DFT results

a-Ga₂O₃, Ga atom (bonded to 4 O; to 5 O without the defect; 2.55 Å from the defect) at an O vacancy holding one H (charge -1; as H on metal; the missing O was bonded to 3 Ga; nearest metals Ga at 1.9 Å, Ga at 1.9 Å, Ga at 2.0 Å, Ga at 2.6 Å and Ga at 3.2 Å) by r2SCAN meta-GGA (remark: not checked against measurements; a learned potential made the glass; metals trap two of the electrons; without the cell's charged background, about 0.2 eV higher per unit of positive charge; with the core hole its sign may differ) => Ga 1s binding energy shift in the initial-state approximation, relative to the Ga mean in the pristine film 0.33 eV, change in the atom's initial-state Ga 1s binding energy on introducing the defect -0.10 eV
amorphous indium gallium oxide with an atomic In:Ga ratio of 3:1, Ga atom (with a share of the trapped electrons; neighbours O at 1.88, 1.88 and 2.00 Å; nearest metal In at 2.67 Å; 1.7 Å from the defect) at an O vacancy holding one H (charge -1; as H on metal; the missing O was bonded to 3 In and 1 Ga; nearest metals Ga at 1.7 Å, In at 1.9 Å, In at 2.4 Å, In at 2.5 Å and In at 3.6 Å) by r2SCAN meta-GGA (remark: not checked against measurements; a learned potential made the glass; it may ionize in a larger cell; metals trap two of the electrons, and in HSE06 such forms are almost never as stable as charge +1; without the cell's charged background, about 0.2 eV higher per unit of positive charge; with the core hole its sign may differ) => Ga 1s binding energy shift in the initial-state approximation, relative to the Ga mean in the pristine film 0.24 eV, change in the atom's initial-state Ga 1s binding energy on introducing the defect -0.15 eV